barium chromium nitride Ba$_3$CrN$_4$ [Pnma] | DFT (r2SCAN) | mean Bader charge on barium atoms 1.40 e | mean Bader charge on chromium atoms 1.73 e | mean Bader charge on nitrogen atoms -1.48 e
Co2AgZn9 [P4/mmm] | DFT (r2SCAN) | mean Bader charge on cobalt atoms -0.14 e | mean Bader charge on silver atoms -0.36 e | mean Bader charge on zinc atoms 0.07 e
intermetallic CuAgAu$_2$ [Pmm2] | DFT (r2SCAN) | mean Bader charge on copper atoms 0.34 e | mean Bader charge on silver atoms 0.21 e | mean Bader charge on gold atoms -0.28 e
intermetallic BaMg$_2$PdAl [P4/mmm] | DFT (r2SCAN) | mean Bader charge on barium atoms 0.94 e | mean Bader charge on magnesium atoms 1.22 e | mean Bader charge on palladium atoms -4.09 e | mean Bader charge on aluminum atoms 0.71 e
intermetallic Mg$_4$Zr$_5$ [I4/mmm] | DFT (r2SCAN) | mean Bader charge on magnesium atoms 1.19 e | mean Bader charge on zirconium atoms -0.96 e
Sr$_2$Pt$_4$Ge$_3$Sb [P-4m2] | DFT (r2SCAN) | mean Bader charge on strontium atoms 1.44 e | mean Bader charge on platinum atoms -1.04 e | mean Bader charge on germanium atoms 0.31 e | mean Bader charge on antimony atoms 0.37 e
Ca3Ag8In [R3m] | DFT (r2SCAN) | mean Bader charge on calcium atoms 1.37 e | mean Bader charge on silver atoms -0.49 e | mean Bader charge on indium atoms -0.17 e
intermetallic Fe$_2$Ir$_6$Zn [P4$_2$/mnm] | DFT (r2SCAN) | mean Bader charge on iron atoms 0.78 e | mean Bader charge on iridium atoms -0.35 e | mean Bader charge on zinc atoms 0.53 e
intermetallic CaPdPt$_2$ [R-3m] | DFT (r2SCAN) | mean Bader charge on calcium atoms 1.44 e | mean Bader charge on palladium atoms -0.24 e | mean Bader charge on platinum atoms -0.60 e
intermetallic Zr$_2$Zn$_{15}$Al$_2$ [R-3m] | DFT (r2SCAN) | mean Bader charge on zirconium atoms 1.40 e | mean Bader charge on zinc atoms -0.25 e | mean Bader charge on aluminum atoms 0.46 e
Fe2(CO3)3 [R3] | r²SCAN+U | mean Bader charge on iron atoms 2.00 e | mean Bader charge on carbon atoms 2.40 e | mean Bader charge on oxygen atoms -1.24 e
intermetallic Nb$_4$Ru$_5$Al [P4/mmm] | DFT (r2SCAN) | mean Bader charge on niobium atoms 1.18 e | mean Bader charge on ruthenium atoms -1.31 e | mean Bader charge on aluminum atoms 1.87 e
MnCoNi14 [Amm2] | DFT (r2SCAN) | mean Bader charge on manganese atoms 0.65 e | mean Bader charge on cobalt atoms 0.09 e | mean Bader charge on nickel atoms -0.05 e
Ba5Sr2Mg [Pmc21] | DFT (r2SCAN) | mean Bader charge on barium atoms 0.27 e | mean Bader charge on strontium atoms 0.18 e | mean Bader charge on magnesium atoms -1.64 e
LaNiSi [P213] | DFT (r2SCAN) | mean Bader charge on lanthanum atoms 1.43 e | mean Bader charge on nickel atoms -1.01 e | mean Bader charge on silicon atoms -0.41 e
sodium carbodiimide (Na$_2$CN$_2$) [C2/m] | DFT (r2SCAN) | mean Bader charge on sodium atoms 0.87 e | mean Bader charge on carbon atoms 1.60 e | mean Bader charge on nitrogen atoms -1.67 e
Sc2TiPtN [P4/mmm] | DFT (r2SCAN) | mean Bader charge on scandium atoms 1.64 e | mean Bader charge on titanium atoms 1.43 e | mean Bader charge on platinum atoms -2.73 e | mean Bader charge on nitrogen atoms -1.97 e
C11H22INO2 [P21] | r²SCAN+rVV10 | mean Bader charge on carbon atoms 0.19 e | mean Bader charge on hydrogen atoms 0.09 e | mean Bader charge on oxygen atoms -1.17 e | mean Bader charge on nitrogen atoms -1.01 e | mean Bader charge on iodine atoms -0.71 e
intermetallic Y$_2$Zn$_5$Ga$_3$ [Ibam] | DFT (r2SCAN) | mean Bader charge on yttrium atoms 1.67 e | mean Bader charge on zinc atoms -0.32 e | mean Bader charge on gallium atoms -0.58 e
RhSi4P4 [P1] | DFT (r2SCAN) | mean Bader charge on rhodium atoms -0.58 e | mean Bader charge on silicon atoms 1.63 e | mean Bader charge on phosphorus atoms -1.49 e
C$_{14}$H$_{20}$N$_2$O$_4$ [C2/c] | r²SCAN+rVV10 | mean Bader charge on carbon atoms 0.39 e | mean Bader charge on hydrogen atoms 0.11 e | mean Bader charge on oxygen atoms -1.22 e | mean Bader charge on nitrogen atoms -1.31 e
Cs$_3$PuO$_4$(OH)$_2$·H$_2$O [P2$_1$/c] | r²SCAN+U | mean Bader charge on cesium atoms 0.89 e | mean Bader charge on plutonium atoms 2.74 e | mean Bader charge on oxygen atoms -1.11 e | mean Bader charge on hydrogen atoms 0.59 e
copper diarsenate (Cu$_2$As$_2$O$_7$) [C2/m] | r²SCAN+U | mean Bader charge on copper atoms 1.34 e | mean Bader charge on arsenic atoms 2.89 e | mean Bader charge on oxygen atoms -1.21 e
LaRuIrP2 [I-4m2] | DFT (r2SCAN) | mean Bader charge on lanthanum atoms 1.58 e | mean Bader charge on ruthenium atoms -0.09 e | mean Bader charge on iridium atoms -0.59 e | mean Bader charge on phosphorus atoms -0.45 e
intermetallic BaMg$_3$Pd [Pm-3m] | DFT (r2SCAN) | mean Bader charge on barium atoms 0.96 e | mean Bader charge on magnesium atoms 1.10 e | mean Bader charge on palladium atoms -4.25 e
manganese cobalt copper nitride MnCo$_2$CuN [P4/mmm] | DFT (r2SCAN) | mean Bader charge on manganese atoms 0.92 e | mean Bader charge on cobalt atoms 0.43 e | mean Bader charge on copper atoms -0.29 e | mean Bader charge on nitrogen atoms -1.48 e
calcium indium gallium fluoride Ca$_2$InGaF$_8$ [P2/m] | DFT (r2SCAN) | mean Bader charge on calcium atoms 1.70 e | mean Bader charge on indium atoms 0.96 e | mean Bader charge on gallium atoms 2.21 e | mean Bader charge on fluorine atoms -0.82 e
intermetallic Pt$_3$Ag$_7$ [Amm2] | DFT (r2SCAN) | mean Bader charge on platinum atoms -0.34 e | mean Bader charge on silver atoms 0.15 e
barium zinc gallium silicide Ba$_2$ZnGa$_4$Si$_3$ [P-4m2] | DFT (r2SCAN) | mean Bader charge on barium atoms 1.23 e | mean Bader charge on zinc atoms -0.19 e | mean Bader charge on gallium atoms -0.11 e | mean Bader charge on silicon atoms -0.61 e
intermetallic Y$_3$Au$_2$In$_9$ [Immm] | DFT (r2SCAN) | mean Bader charge on yttrium atoms 1.57 e | mean Bader charge on gold atoms -1.16 e | mean Bader charge on indium atoms -0.27 e
rubidium uranium tin telluride Rb$_2$U$_2$SnTe$_6$ [C2/m] | r²SCAN+rVV10 | mean Bader charge on rubidium atoms 0.80 e | mean Bader charge on uranium atoms 1.76 e | mean Bader charge on tin atoms 0.77 e | mean Bader charge on tellurium atoms -0.98 e
calcium yttrium scandium selenide CaY$_2$ScSe$_4$ [P2/m] | DFT (r2SCAN) | mean Bader charge on calcium atoms 1.41 e | mean Bader charge on yttrium atoms 1.72 e | mean Bader charge on scandium atoms 1.58 e | mean Bader charge on selenium atoms -1.61 e